First-principles data

Q: What does DFT (LDA) give for a nanosheet of Pt2SSe2Te (P3m1) (2L) (remark: doubtful)?
A: The work function is 4.7 eV.

Q: What does DFT-PBEsol give for a (11-20)-oriented surface of CoTe (P6_3/mmc) (film thickness 3.9 Å)?
A: The work function is 4.3 eV.

Task: estimate the DFT (r2SCAN) result for KVH3 (Pm-3m).
Answer: theoretical widest gap near the Fermi level 2.486 eV and theoretical gap between filled and empty levels 2.486 eV

Q: What does RPBE give for the As_Ga^× defect in In2GaAs2Sb (P3m1) (24-atom host supercell) (remark: doubtful)?
A: The density of states within about 0.4 eV of the Fermi level is 0.106 states/eV per atom.

When CdSe (P63mc) is measured, a = 4.3, c = 7.01 Å (wurtzite, 300 K).
Task: estimate the DFT-PBE result for wurtzite CdSe (P63mc).
Answer: lattice constant a 4.383 Å and lattice constant c 7.154 Å

Q: What does RPBE give for a (001)-oriented surface of WMo6 (C2/m) (film thickness 10.4 Å)?
A: The density of states within about 0.2 eV of the Fermi level is 0.930 states/eV per atom.

Q: What does DFT (LDA) give for NaLiTa2O6 (R3)?
A: The theoretical band gap is 3.4 eV.

Q: What does r²SCAN+rVV10 give for Zr substituting for Nb (site 2 of 2) in LaYNb2O8 (C2) (10% Zr)?
A: The net spin moment of the cell is 0.996 μB and the largest spin moment on one atom is 0.238 μB.

Task: estimate the DFT (r2SCAN) result for the (11-20) surface of In3Ga2As5 (Cm) (6.3 Å film).
Answer: mean distance to the nearest neighbour 2.518 Å, distance between the film's outermost nuclei 4.862 Å and shortest distance between two atoms 2.421 Å

Task: estimate the r²SCAN+rVV10 result for the Ga_Al defect (site 1 of 2) in TiNbRu4Al2 (P4/mmm) (site fraction 1/8) (remark: doubtful: it includes the strain energy of another functional's geometry).
Answer: substitution energy 0.5 eV

Task: estimate the DFT (LDA) result for the Bi_Se^× defect (next to 3 Bi and 3 Sb) in BiSb3Se3Te3 (Cm) (30-atom cell, μi = μi(pure element)) (remark: doubtful: it includes the strain energy of another functional's geometry).
Answer: formation energy 1.6 eV

Task: estimate the DFT-PBEsol result for Al substituting for Si (site 4 of 6) in Sn2Ge3Si3 (P1) (1 in 12).
Answer: density of states within about 0.4 eV of the Fermi level 0.120 states/eV per atom

Task: estimate the DFT-PBE result for Si3Ge2Sn (Imm2).
Answer: lattice constant a 4.065 Å, lattice constant b 4.070 Å and lattice constant c 17.31 Å

Task: estimate the DFT-PBEsol result for the Ni_Si defect in C11b WSi2 (5.56% Ni-doped, under -3.6% (001) epitaxial strain).
Answer: lattice constant a 3.089 Å, lattice constant c 8.025 Å, mean distance from the doped site to its 10 nearest neighbours 2.551 Å and change in volume per atom 1.056 %

Task: estimate the HSE06@PBE result for a (110)-oriented surface of zincblende SiGe (H-terminated 5.9 Å slab).
Answer: ionization energy 5.0 eV

Task: estimate the DFT-PBE result for Ti4Fe5CoGa2 (Amm2) (remark: doubtful).
Answer: theoretical band gap 0.0 eV